Calculated properties

TeSe$_{5}$ (C2), at 4.5 GPa | DFT-PBE | atomic volume 24.2 Å3/atom